{"formula": "hexagonal GeSiC₂", "sg": "P-6m2", "case": "-3% uniaxial strain along [1-100]", "xc": "DFT-LDA", "mh* (harmonic average over directions) [m0]": 0.818}
{"formula": "rhombohedral CaCdC₂O₆", "sg": "R-3", "xc": "GGA-PBEsol", "electron band mass [m0]": 0.86}
{"formula": "orthorhombic calcium dibromide", "xc": "GGA-PBEsol", "remark": "without LO-TO splitting", "highest-frequency Γ mode without LO–TO splitting [1/cm]": 212}
{"formula": "B2 ScAg", "sg": "Pm-3m", "case": "at 7.5 GPa", "xc": "GGA-PBEsol", "electronic density of states near the Fermi level (within about 0.2 eV) [states/eV per atom]": 0.812, "mean Fermi speed [10⁵ m/s]": 4.563, "free-carrier plasma energy averaged over all directions [eV]": 5.256, "direction-averaged ρλ [10⁻¹⁶ Ω m²]": 9.391}